Calculations on the Σ83 (735)[11-2] symmetric tilt grain boundary in fcc Al with r²SCAN yield a shortest Al-Al distance of 2.56 Å.
Calculations on the Σ5 (430)/(100)[001] asymmetric tilt grain boundary in CsCl-type RuAl with r²SCAN yield a shortest Al-Al distance of 2.57 Å, a shortest Al-Ru distance of 2.44 Å and a shortest Ru-Ru distance of 2.60 Å.